crystal  symmetry  case  theory  remark  result
isolated neutral Ti–Sb atom pair  -  zero of energy at infinitely separated atoms, lowest electronic state obtained  scalar-relativistic CCSD(T)  not checked against measurements; less sure, as one determinant describes the pair poorly  interaction energy at a separation of 0.45 Å 2534.4 eV; interaction energy at a separation of 1.5 Å 22.46 eV; interaction energy at a separation of 1.8 Å 5.546 eV; interaction energy at a separation of 2 Å 0.908 eV; interaction energy at a separation of 2.2 Å -0.659 eV
gas-phase silylation Co(tmeda)Cl2 + SiH4 → Co(tmeda)(SiH3)Cl + HCl  -  tmeda: tetramethylethylenediamine  transition-state theory with Eckart tunneling on ωB97M-V//ωB97X-D3(BJ)  not checked against measurements  log10 of the bimolecular rate constant in cm³/(molecule·s) at 100 °C (high-pressure limit) -36.2; log10 of the bimolecular rate constant in cm³/(molecule·s) at 200 °C (high-pressure limit) -31.3; log10 of the bimolecular rate constant in cm³/(molecule·s) at 300 °C (high-pressure limit) -28.1; log10 of the bimolecular rate constant in cm³/(molecule·s) at 400 °C (high-pressure limit) -25.8
4H-SiC  P63mc  Pt on Si's site, on the 2b site with 4 C neighbours at a mean 1.89 Å  DFT-HSE06  -  E_ZPL (hole capture, initial charge -1) 1.68 eV; relaxation energy for hole capture in charge state -1 0.29 eV; ⟨ħω⟩ (h⁺ capture, initial q = -1) 89 meV; lower bound on the HR factor for hole capture at charge -1 3.3; classical barrier ΔEb for non-radiative hole capture in the -1 charge state 1.64 eV; free-to-bound emission peak (radiative hole capture, initial q = -1) 1.38 eV
wurtzite ZnO  No. 186  vacancy on the zinc sublattice, charge -1, spin 1/2, about Cs symmetry, nucleus: O with 4 Zn at 1.96 to 1.99 Å, 3.01 Å from the atom with the most spin, mean of 2 alike  DFT-HSE06  -  ¹⁷O A-tensor eigenvalue of smallest magnitude 1.65 MHz; intermediate-magnitude principal value of the ¹⁷O hyperfine tensor 1.72 MHz; largest-magnitude principal value of the ¹⁷O hyperfine tensor -15.1 MHz; core contribution to the ¹⁷O Fermi contact term 4.66 MHz
the aqueous cleavage of the Si-N bond of Si(NHSiH3)2F-NHSiH3 (a cluster model of silicon nitride) by HF with H3O⁺  -  3 further explicit waters, etchant at 1 mol/L, its parts already together, associative path  LC-ωPBE-D3(BJ)/SMD//B3LYP-D4  this method missed its lab check; in ωB97M-V/SMD it lies below a neighboring minimum, so is no barrier from that side  ΔG(TS4) vs. separated reactants (H transfer, 25 °C) -43.5 kJ mol⁻¹
gas-phase dissociative electron attachment e⁻ + SnMe3(SiH3) → SnMe3 + SiH3⁻  -  -  B2GP-PLYP-D3(BJ)//ωB97X-D3(BJ)  not checked against measurements  thermodynamic energy threshold E_thr at 0 K 1.64 eV
amorphous Al2O3 with 7.2 OH/nm²  -  dicarbonyl(cyclopentadienyl)cobalt adsorbed, A = 1.11 nm² per cell  r²SCAN+rVV10  includes a surface proton's move; one patch of a glass that a learned potential made; the slab has a lower form  μ_cell(after adsorption) − μ_cell(before adsorption), positive for the positive end outward 0.51 e Å; zero-point energy correction to the adsorption energy 0.05 eV; entropy of adsorption in the harmonic approximation at 250 °C and 1 bar -192 J/(mol K)
bare TiN(100)  -  surface Ti atom (bonded to 5 N, and to O of the adsorbate; 0.1 Å below the adsorbate-free surface's top heavy atom; one of 4 alike) beside intact adsorbed Mo(CO)6, coverage 0.86 per nm²  r²SCAN ΔSCF on r²SCAN+rVV10 geometries  its lab check passed, but had no case like this; its calibration, in a metal, may not carry over  Ti 2p3/2 core-level binding energy relative to EF (calibrated against one experimental peak) 454.93 eV